DFT results

RbPt2S3 (R-3m), missing Pt atom, Wyck. 9e, frac. coords [0.5, 0, 0]
functional: r²SCAN with HSE06 band edges
remark: further charges may be stable
number of singly occupied orbitals in the +2 charge state: 0.00
number of singly occupied orbitals in the +1 charge state: 1
number of singly occupied orbitals in the 0 charge state: 0.00
number of singly occupied orbitals in the -1 charge state: 1
number of singly occupied orbitals in the -2 charge state: 0.00

ordered Hf0.5Zr0.5O2 (Pc), defect pair of Al on the Hf site and Mg on the Hf site, ordered alloy phase
functional: hybrid DFT (HSE06)
remark: the host may rearrange around Al_Hf–Mg_Hf(-1)
total magnetization for charge state q = -1: 0 μB

Cu2RuO5(001) surface (C2/m), O termination above Ru
functional: DFT (r2SCAN)
displacement of surface oxygen atoms away from the middle of the slab: 0.06 Å

monoclinic ZrO2 (P21/c), Nb on Zr's site next to interstitial O
functional: DFT (r2SCAN)
metastable E(-/0) - E_VBM: 1.09 eV